Calculated properties

| Formula | Space group | Theory | Result |
|---|---|---|---|
| intermetallic Nb5In | P4/mmm | TM | density of states within about 0.2 eV of the Fermi level 0.792 states/eV per atom |
| CsFeGeKTe4 | I222 | DFT-r2SCAN | highest zone-centre vibration of the computed cell 248.8 cm⁻¹; largest spin moment on one atom 3.523 μB; energy of mixing from K2FeGeTe4 and Cs2FeGeTe4 in the I-42m structure 11.03 meV/atom |